DFT results

[EAM (force field)] Ag2CuAl4 [R3m, rhombohedral], -3% isotropic strain within the (0001) plane (remark: doubtful: it relaxed to a cell whose proportions differ from the given one's by over 8%): strain energy Es = 18.14 meV atom⁻¹, average of the two in-plane principal stresses (tension taken as positive) = -6.294 GPa
[LDA] Fe2Al3 [P-3m1] (remark: not the ground state): DOS near EF (about ±0.2 eV) = 1.213 states/eV per atom, spin polarisation of the electronic states near the Fermi level = -41.18 %, maximum local spin moment = 1.074 μ_B
[HISS] HfFe4Al8 [I4/mmm], at 5 GPa: computed band-gap energy = 0.00 eV
[MS-PBEl] BaSc2SnO6 [P4/mmm, tetragonal]: DOS near EF (about ±0.2 eV) = 0.711 states/eV per atom
[r2SCAN] Ba2MoO5 [I4mm, tetragonal]: me* = 2.58 mₑ
[PBEsol] SnHgS2 [P3m1, trigonal] (remark: without LO-TO splitting): highest-frequency Γ mode without LO–TO splitting = 343 cm-1
[MS-PBEl] ScMnGe [P4/nmm] (remark: doubtful: it includes the strain energy of another functional's geometry): E_form = -0.61 eV atom⁻¹
[PBEsol] ordered CdSe0.2Te0.8 [I-4, tetragonal]: me* = 0.05 mₑ
[SevenNet-0 (machine-learned potential)] CaFeNiSi2 [C2, monoclinic]: shear sound speed (polycrystalline) = 3.045 km s⁻¹, θD from elastic constants = 408.7 K
[PBEsol] Ti2V2C3 [R3m, rhombohedral], -2% isotropic strain within the (0001) plane: DOS near EF (about ±0.2 eV) = 0.456 states/eV per atom, strain energy Es = 12.38 meV atom⁻¹, average of the two in-plane principal stresses (tension taken as positive) = -9.805 GPa
[SevenNet-l3i5 (machine-learned potential)] CaV2O6 [P4/mmm, tetragonal]: cell volume per atom = 11.8 A^3/atom
[rMS-RPBEl] CrMnPt6 [P4/mmm, tetragonal]: cell volume per atom = 14.6 A^3/atom